SevenNet-l3i5 (machine-learned potential) gives the (110) face of zinc blende Si0.5Ge0.5 (space group #216) (5.9-Å-thick slab passivated with hydrogen) a surface energy referenced to the bulk and molecular H2 of 0.279 J/m^2.
PBE gives the (0001) face of 4H-Ge (space group #194) (20.0-Å-thick slab passivated with hydrogen) a surface energy referenced to the bulk and molecular H2 of 0.239 J/m^2.